DFT results

HfRhSi (Pnma, no. 62), (010) surface plane, 7.8 Å film; DFT-LDA; DOS within ~0.2 eV of E_F 0.857 states/eV per atom
HfZrZn₄ (F4̄3m, no. 216); DFT-LDA; DOS within ~0.4 eV of E_F 0.922 states/eV per atom
AuAg₂In (I4̄m2, no. 119), (100) surface plane, 4.2 Å film; MS1 (remark: doubtful: it includes the strain energy of another functional's geometry); surface energy per unit area 0.82 J/m2
silver metaborate (I4̄2d, no. 122), (110) surface plane, 4.9 Å film; r2SCAN meta-GGA; electron affinity χ 3.61 eV
Ga₄AlSb₅ (I4̄, no. 82), (100) surface plane, 4.8 Å film; HSE06 hybrid DFT; ionization potential (IP) 4.61 eV
Rh₃Pt (P6₃/mmc, no. 194), (0001) surface plane, 6.6 Å film; HSE06 hybrid DFT; work function φ 5.29 eV
PtNb₂Se₆ (C2/m, no. 12), point defect V_{Se} (q = 0) (site 3 of 3), 27-atom cell; r²SCAN+D3(BJ); mean outward relaxation of the nearest neighbours around the defect 0.149 Å; largest atomic shift in the host crystal 0.260 Å
W3B2 (P4/mbm), C substituting for B, 1 in 12; r2SCAN meta-GGA; DOS within ~0.4 eV of E_F 0.412 states/eV per atom
TiNb₂ (Cmcm, no. 63), (001) surface plane, 11.9 Å film; DFT (PBEsol); DOS within ~0.2 eV of E_F 1.419 states/eV per atom
Ti₂V₂CN₃ (R3̄m, no. 166), (112̄0) surface plane, 4.4 Å film; HSE06 hybrid DFT; work function φ 3.75 eV
barium metatantalate (C2/m, no. 12), point defect Mo_{Ta}, 1 in 12; r2SCAN meta-GGA; energy of substitution 3.97 eV
MgCdHgS₃ (Imm2, no. 44), (010) surface plane, 8.2 Å film; DFT (PBEsol); electron affinity χ 4.37 eV
Nb₄Pt (C2/m, no. 12), (100) surface plane, 19.9 Å film; DFT (PBEsol); work function φ 3.69 eV
LaMn₂GeSi (I4mm, no. 107), point defect Mo_{Mn}, 1 in 10; r2SCAN meta-GGA; DOS within ~0.4 eV of E_F 0.566 states/eV per atom; near-E_F spin polarization -27.22 %; net spin magnetic moment per cell 33.26 μ_B; maximum atom-resolved spin moment 3.874 μ_B
coesite (silica) (C2/c, no. 15), point defect Se_{Si} (site 2 of 2), 1 in 8; MACE-MPA-0 (machine-learned potential); energy of substitution 8.43 eV
Ta₂NbMo₂S₁₀ (P1, no. 1), point defect N_{S} (site 5 of 10), 1 in 20; r²SCAN+D3(BJ); DOS within ~0.4 eV of E_F 0.314 states/eV per atom
Ti₃Mo₂Si₃ (Amm2, no. 38), point defect Sn_{Si} (site 4 of 4), 16.7% Sn; HISS; DOS within ~0.4 eV of E_F 0.405 states/eV per atom
CaTl₂O₄ (Cmcm, no. 63), point defect Ba_{Ca}, 1 in 6; rev-vdW-DF2; computed E_LUMO − E_HOMO 0.041 eV
RbGdTe₄ (P4/nbm, no. 125), point defect Zr_{Gd}, 1 in 4; DFT (PBEsol); energy of substitution 1.43 eV
Zn2SeTe (Cm), (010) surface, 10.4 Å film; SG4; electron affinity χ 3.61 eV
InSnBr₃ (R3̄, no. 148), (101̄0) surface plane, 8.9 Å film; optPBE-vdW; ionization potential (IP) 5.64 eV
MoRuGe, thin (112̄0)-oriented layer, about 8 Å thick (on the ordered crystal's own axes), with Co for the outermost Ru; DFT (PBEsol); work function φ 4.74 eV
Rb3RhClF5 (Cm); HSE06 hybrid DFT (remark: doubtful: the cell and its end members may not have kept one structure); E_mix (ref. Rb₃RhCl₆ and Rb₃RhF₆, both P3̄m1) 4.621 meV/atom
AuSb₂S₂ (P1̄, no. 2), point defect Ni_{Au}, 1 in 6; MACE-MPA-0 (machine-learned potential) (remark: doubtful: it includes the strain energy of another functional's geometry); energy of substitution -0.27 eV
Sn4GeTe5 (C2/m), neutral Li interstitial, 30-atom cell, from the pure elements; rev-vdW-DF2 (remark: doubtful: it includes the strain energy of another functional's geometry); E_form -0.08 eV
SnBiSe (P3m1, no. 156), freestanding sheet, 2 layers; rVV10 (remark: doubtful); work function φ 3.56 eV
BaCoSi (P4/nmm, no. 129); r2SCAN meta-GGA; ΔE_f -0.42 eV per atom
Mo₂O₂ICl₇ (P1, no. 1); r²SCAN+rVV10; D_calc 3.433 g/cc; mean distance to the closest neighbouring atom 2.131 Å; unit cell dimension a 6.286 Å; b-axis lattice constant 6.496 Å; c lattice constant 7.935 Å; average distance between each Cl atom and its closest neighbour 2.300 Å
MnFePtNi₃ (P4mm, no. 99); r2SCAN meta-GGA; magnetic moment 1.51 μ_B/atom
Zn₃Al (I4/mmm, no. 139), point defect V_{Al} (q = 0), 32-atom cell; r2SCAN meta-GGA; mean outward relaxation of the nearest neighbours around the defect -0.052 Å; largest atomic shift in the host crystal 0.070 Å
FrTl₂Cl₃ (I4/mmm, no. 139), (100) surface plane, 9.4 Å film; rev-vdW-DF2 (remark: doubtful: it includes the strain energy of another functional's geometry); surface energy per unit area 0.20 J/m2
Si₄CGe₃ (P4̄m2, no. 115), point defect P_{Ge} (site 1 of 2), 1 in 12; BEEF-vdW; DOS within ~0.4 eV of E_F 0.141 states/eV per atom